When the etch step (*O)2Si(OH)2 + HF(g) → (*O)2SiF(OH) + H2O(g) (HF replacing OH, with a neighbouring group of the surface as the proton's relay) on hydroxylated α-quartz SiO₂(0001) surface with a geminal silanol density of 9.7 OH/nm² (1.44 nm² supercell) is calculated with transition-state theory on HSE06-D3(BJ)//r2SCAN+rVV10 (remark: r2SCAN+rVV10 missed its lab check on barriers; a lower path may exist), the log10(rate/s⁻¹) per free site, from the gas at 1 Torr and 25 °C is -11.9, the log10(rate/s⁻¹) per free site, from the gas at 1 Torr and 250 °C is -6.0, the log10(rate/s⁻¹) per free site, from the gas at 1 Torr and 600 °C is -2.9, the common logarithm of the elementary-step rate constant in s⁻¹ at 25 °C, referenced to the adsorbed state is -10.4, the common logarithm of the elementary-step rate constant in s⁻¹ at 250 °C, referenced to the adsorbed state is -0.8 and the common logarithm of the elementary-step rate constant in s⁻¹ at 600 °C, referenced to the adsorbed state is 4.3.

We ran transition-state theory on RPBE//r2SCAN+rVV10 on the reaction Si-H* + HfCl4 → Si-HfCl3* + HCl (ligand exchange on a hydrogen-ended surface) on H-passivated Si(110), one H per top Si (1.25 nm² supercell) (remark: not checked against measurements) and found that its log10(rate/s⁻¹) per free site from the gas at 1 Torr, 100 °C is -34.7, its log10(rate/s⁻¹) per free site from the gas at 1 Torr, 200 °C is -27.0, its log10(rate/s⁻¹) per free site from the gas at 1 Torr, 300 °C is -21.9 and its log10(rate/s⁻¹) per free site from the gas at 1 Torr, 400 °C is -18.3.